DFT results

formula; space group; case; functional; result; lab value
Ca2YTh3Sb6; C2/c; -; r²SCAN; "D_calc 6.86 g/cm3; energy relative to competing phases 2 meV atom⁻¹; atomization energy per atom 4.69 eV per atom; electronic density of states at the Fermi level N(E_F) 0.24 per eV per atom"; -
LiInSe2; R-3m; non-spin-polarized; r2SCAN+rVV10; "D_calc 5.44 g/cm3; atomization energy per atom 3.40 eV per atom"; LiInSe2 (orthorhombic, Pna21): density = 4.47 g/cm³
PtGaSe3; P-3m1; -; rev-vdW-DF2; "D_calc 7.13 g/cm3; energy relative to competing phases 37 meV atom⁻¹"; -
Ca2Nd2FeNb3O14; P2/c; -; r2SCAN+U; "D_calc 5.42 g/cm3; energy relative to competing phases 28 meV atom⁻¹"; -